Computed values

DFT (r2SCAN) predicts that a (10-12) slab of hexagonal Sc5Ge3 [P6_3/mcm, no. 193] has a surface energy per unit area of 1.36 J/m^2. DFT (r2SCAN) predicts that rhombohedral Cd3Ag6Sb4Se9S3 [R3, no. 146] (temperature: 300) has a phonon thermal conductivity κph in the direction where it is highest, from the Boltzmann equation with r2SCAN at 300 K of 0.36 W m⁻¹ K⁻¹, a direction-averaged phonon thermal conductivity of the isotopically pure crystal at 300 K from the Boltzmann transport equation with r2SCAN of 0.35 W m⁻¹ K⁻¹, a four-phonon scattering rate of heat-carrying phonons normalized to their total rate at 300 K (Boltzmann equation, r2SCAN functional) of 28.6 %, a κ-weighted median phonon MFP (r2SCAN, BTE, 300 K) of 26.4 nm, a r2SCAN phonon thermal conductivity in the a direction at 300 K from Boltzmann transport theory of 0.36 W m⁻¹ K⁻¹ and a phonon thermal conductivity along b at 300 K from r²SCAN Boltzmann transport calculations of 0.36 W m⁻¹ K⁻¹. DFT (PBEsol) gives La5CuCd2 [I4/mcm] a net spin moment of 0.00 μB/atom. DFT (r2SCAN) predicts that trigonal AlMgCaCN [P3m1, no. 156] has a calculated Eg (direct) of 2.70 eV. DFT (r2SCAN) gives a (001) slab of orthorhombic BiMgNa [Pbca, no. 61] a VBM depth below vacuum of 3.33 eV. phonons alone in r2SCAN, at 300 K gives CuGeAsSe [R3m] an electronic mean free path ℓ at T = 300 K from r²SCAN, with any spin–orbit coupling correction included of 15.5 nm and a phonon contribution to the electrical resistivity at 300 K at the r2SCAN level, with any spin-orbit coupling (SOC) correction included of 58.92 μΩ-cm. DFT (r2SCAN) gives Ba4YBi2TaO12 [P2/m] a mass per unit volume of 7.50 g/cm³ and a cohesive energy of 5.67 eV atom⁻¹. HSEsol gives SrSm2Se4 [I-42d] an atomic volume of 24.7 A^3/atom. DFT (r2SCAN) gives hexagonal BiSn2Rh3 [P-62m, no. 189] a calculated bandgap of 0.00 eV. Boltzmann equation in PBEsol predicts that Be10O7N2 [P3m1] (temperature: 300, grain: 20) has an isotropic average of κph at T = 300 K from the Peierls-Boltzmann equation at the PBEsol level of 133.56 W m⁻¹ K⁻¹, a phonon thermal conductivity κph in the direction where it is lowest, from the Boltzmann equation with the PBEsol functional at 300 K of 70.27 W m⁻¹ K⁻¹, a κL,max/κL,min at 300 K from the PBEsol phonon BTE of 2.35, a mean relative phonon linewidth at 300 K (BTE, PBEsol) of 0.28 %, a ratio of off-diagonal to total phonon thermal conductivity at 300 K in a PBEsol BTE calculation of 0.76 % and an orientation-averaged lattice thermal conductivity κ_lat including grain-boundary scattering (d = 20 nm, T = 300 K, PBEsol-BTE) of 33.70 W m⁻¹ K⁻¹. DFT (r2SCAN) gives a (100) slab of cubic Pt6CaO8 [Pm-3, no. 200] a work function of 3.62 eV. hybrid DFT (HSE06) predicts that trigonal BiNaTeO6 [P312, no. 149] has a calculated bandgap of 2.92 eV. DFT (r2SCAN) predicts that trigonal Ag5Ti2B2 [P-3m1, no. 164] (spin-orbit: if heavy) has a r2SCAN resistivity of a square wire of width 8 nm at 300 K, including any spin-orbit correction of 18.3 μΩ-cm. Meep, on r2SCAN with the gap of HSE06 predicts that tetragonal GaNi2Hf2As [I-42d, no. 122] has a wire-grid extinction ratio (ER) at λ = 365 nm of 56.7 dB and a transmittance of the wire-grid polariser at a wavelength of 365 nm of 59 %. DFT (r2SCAN) gives tetragonal BeCd3Te4 [I-42m, no. 121] a calculated Eg (direct) of 1.63 eV. DFT (r2SCAN) gives the (100) surface of Al3Te5 [Pmma] a VBM depth below vacuum of 4.84 eV.